Simulation summary

formula; system; functional; remark; result
heavily tellurium-doped GaSb (F-43m, 1.1×10²¹ dopant atoms/cm³ on 6.25% of the antimony sites); periodic array of neutral dopants, at the undoped r2SCAN+rVV10 lattice, no spin-orbit coupling; TASK on r²SCAN geometries; not checked against measurements; "penetration of the Fermi level into the rigid conduction band of the undoped host filled with as many electrons 0.700 eV; rigid-band density of states at the Fermi level of the undoped host at the same electron concentration 5.5e+21 per eV per cm³"
In2O3 (cubic, Ia-3) with a substitutional I content of 4.8×10²⁰/cm³ (1.04% of O lattice sites); periodic array of neutral dopants, at the undoped r2SCAN lattice, no spin-orbit coupling; LAK on r²SCAN geometries; not checked against measurements; EF − EC 0.809 eV
bulk CdTe (F-43m) in which 3.12% of the cadmium sites are occupied by aluminum (impurity density 4.5×10²⁰ cm⁻³); periodic array of neutral dopants, at the undoped r2SCAN+rVV10 lattice, no spin-orbit coupling; TASK on r²SCAN geometries; "not checked against measurements; the sampled k-points may miss some valleys"; Fermi level position above the CBM (pristine host, same electron density, compensating jellium) 0.888 eV
cubic BN (F-43m) with Ge on 1.56% of the B sites (1.3×10²¹ cm⁻³); periodic array of neutral dopants, at the undoped r2SCAN lattice, no spin-orbit coupling; LAK on r²SCAN geometries; not checked against measurements; EF − EC 0.461 eV
Ga-doped Zn2SnO4 (P4122), 6.25% Ga_Zn, 1.5×10²¹ cm⁻³; periodic array of neutral dopants, site beside 6 O, at the undoped r2SCAN lattice, site symmetry 2, no spin-orbit coupling; LAK on r²SCAN geometries; "not checked against measurements; another form is close in energy, and other methods may prefer it"; "penetration of the Fermi level into the rigid conduction band of the undoped host filled with as many electrons 1.361 eV; rigid-band density of states at the Fermi level of the undoped host at the same electron concentration 2.2e+21 per eV per cm³"
heavily tin-doped BAs (F-43m, 1.1×10²¹ dopant atoms/cm³ on 3.12% of the boron sites); periodic array of neutral dopants, at the undoped r2SCAN lattice, no spin-orbit coupling; r²SCAN; not checked against measurements; EF − EC 0.278 eV
MgZnO2 (Pmc21) with Sb on 6.25% of the Zn sites (1.3×10²¹ cm⁻³); ordered alloy, periodic array of neutral dopants, at the undoped r2SCAN lattice, site symmetry m, no spin-orbit coupling; HSE06 on r²SCAN geometries; "not checked against measurements; another form is close in energy, and other methods may prefer it"; Fermi level position above the CBM (pristine host, same electron density, compensating jellium) 1.144 eV
In2O3 (Ia-3) with Pb on 1.56% of the In sites (4.8×10²⁰ cm⁻³); periodic array of neutral dopants, site beside 6 O, at the undoped r2SCAN lattice, site symmetry 2, no spin-orbit coupling; r²SCAN; "not checked against measurements; another form is close in energy, and other methods may prefer it"; Fermi level position above the CBM (pristine host, same electron density, compensating jellium) 0.846 eV